Computed values

HSE06 predicts that InTa3Bi5 (P6/mmm) (remark: doubtful: it includes the strain energy of another functional's geometry) has an E_f of 0.1 eV per atom. PBEsol predicts that OsAsP (P2/m) has an E_f of -0.4 eV per atom. r²SCAN gives Sc4Ir3 (R-3m) an E_f of -1.0 eV per atom. vdW-DF2 gives LaIrSbO6 (P312) (remark: doubtful: it includes the strain energy of another functional's geometry) an E_f of -2.0 eV per atom. LDA gives SbOBr2I (C2/m) (remark: doubtful: it includes the strain energy of another functional's geometry) an E_f of -0.8 eV per atom. HSE06 gives NiCu5 (R32) an E_f of 0.1 eV per atom. PET-OMat-S (machine-learned potential) gives YS (P63/mmc) (started as wurtzite) an E_f of -1.8 eV per atom. LDA predicts that Ag2CaSiSSe3 (Cm) (remark: doubtful: it includes the strain energy of another functional's geometry) has an E_f of -0.7 eV per atom. PET-OMat-S (machine-learned potential) gives Ti8Co3Cu (C222) an E_f of -0.2 eV per atom. PBEsol predicts that La2CoIr3B4C2 (P4_2/mcm) has an E_f of -0.5 eV per atom. PBEsol predicts that KAsTe3 (Immm) has an E_f of -0.2 eV per atom. AM05 gives CrSn12 (Im-3) an E_f of 0.1 eV per atom. PBEsol predicts that PtCuSn6 (R-3) has an E_f of -0.1 eV per atom. r²SCAN gives NaCuZrO3 (Cmcm) an E_f of -2.4 eV per atom. HSE06 gives NbW5 (C2/m) an E_f of 0.0 eV per atom. RPA@r2SCAN predicts that Ba2SrV2O8 (R-3m) has an E_f of -3.0 eV per atom.